## orthorhombic AgO4PtRh (space group Imma)
r²SCAN results
effective hole mass parallel to b: 2.3 m₀
c-axis hole effective mass: 4.0 m₀
a-axis hole mass mh,a: 7.5 m₀

## orthorhombic AsNa (space group P2_12_12_1)
r²SCAN results
mean atomic volume: 24.1 Å^3/atom

## pyrochlore Gd2Hf2O7
r²SCAN results
C11: 322 GPa
C12: 112 GPa
C44: 99.3 GPa

## Pd8Ga2Ge (space group Immm)
r²SCAN results
⟨V_Bader⟩(Pd): 16.2 Å^3
⟨V_Bader⟩(Ga): 11.4 Å^3
⟨V_Bader⟩(Ge): 13.1 Å^3

## LaHfIr2Al (space group I-4m2)
r²SCAN results
perceptual lightness L*: 74
color coordinate a*: -3
CIELAB b*: -2
C*ab: 4

## monoclinic Hg3S2SeTl6 (space group C2/m)
r²SCAN+rVV10 results
ΔHf: -0.26 eV per atom

## Ca2MgNpO6 (space group P21/c)
r²SCAN results
mean atomic volume: 12.6 Å^3/atom

## Y2GeSi2 (space group Immm)
r²SCAN results
ħω_p (intraband, unscreened): 3.87 eV
smallest principal value of unscreened ħω_p: 3.16 eV
energy of the lowest plasmon mode: 15.20 eV
plasmonic quality factor −ε1/ε2 at 633 nm: 0.01
solar absorptance of an opaque sample: 42 %
light transmittance τv of a 10 nm layer: 21 %

## monoclinic Br12Cs4CuSb2 (space group C2/m)
r²SCAN+U+rVV10 results
ΔHf: -1.30 eV per atom

## tetragonal AgAu3Sr2Zn4 (space group P-4m2)
r²SCAN results
product of resistivity and electron mean free path along the least favourable axis: 23.6 ×10⁻¹⁶ Ω m²

## DyNiSi2 (space group Cmcm)
r²SCAN results
⟨V_Bader⟩(Dy): 15.7 Å^3
⟨V_Bader⟩(Ni): 14.7 Å^3
⟨V_Bader⟩(Si): 16.8 Å^3

## PtCu5 (space group Cm)
r²SCAN results
reflectivity at 450 nm: 58 %
reflectivity at 550 nm: 66 %
reflectivity at 633 nm: 67 %
reflectivity at 650 nm: 66 %